Simulation summary

At the r2SCAN level, S on O's site in monoclinic ZrO2 (space group P21/c) (on the O site with 3 Zr neighbours at a mean 2.09 Å, net spin 0 μB at charge +2 and 1 μB at charge +1) (remark: it has rearranged away from the named sites; one charge is never the lowest (negative U); such energies were too low in their lab check) shows a vertical emission energy for radiative electron capture at charge state +2 of 0.38 eV.

According to r2SCAN, Hf-site Os in monoclinic hafnium oxide (space group P21/c) (overall spin moment 1 μB when the defect charge is +3, 2 μB when it is +2) (remark: such energies were too low in their lab check) has a vertical emission energy for radiative electron capture at charge state +3 of 3.83 eV.